Computed values

Compound & Space group & Method & Computed band gap E$_{g}$ [eV] \\
\hline
C$_{9}$H$_{19}$O$_{4}$PSi & #4 & HSE & 6.13 \\
CsB$_{3}$H$_{8}$ & #63 & HSE & 7.14 \\
Ta$_{4}$NiTe$_{4}$ & #55 & HSE & 0.00 \\
Pd$_{2}$Rh$_{5}$Sc$_{3}$P$_{2}$ & #139 & r²SCAN & 0.00 \\
Pd$_{15}$YLa$_{4}$ & #123 & r²SCAN & 0.00 \\
K3NpV2S6 & C2/m & HSE & 0.38 \\
Be$_{2}$Au$_{2}$Cu$_{3}$ & #12 & r²SCAN & 0.00 \\
FeCdAgF$_{6}$ & #102 & HSE & 3.27 \\